DFT results

1. amorphous Si3N4 with 4.3 NH2 and 4.3 NH per nm², reaction N-H* + RuCpEt(CO)2 → N-RuEt(CO)2* + CpH (RuCpEt(CO)2 = dicarbonyl(cyclopentadienyl)(ethyl)ruthenium) at a full inhibitor layer of acetylacetone (enol) (bound by Hacac + NH2* → C5H7O2* + NH3; 3.4 per nm²), less one molecule per cell,, 1.16 nm² cell: optB88-vdW//r2SCAN+rVV10 (remark: not checked against measurements; its edge-sharing tetrahedra may be unusually reactive; one patch of a glass that a learned potential made; the slab has a lower form) energy of the adsorbed products relative to the separated reactants 1.12 eV
2. MoO(OH)* → MoO2* + H* on the Si-terminated tetragonal MoSi2(112) surface: RPBE//rev-vdW-DF2 (remark: this method puts whole depositions too far uphill) reaction energy for separately adsorbed reactants and products -0.63 eV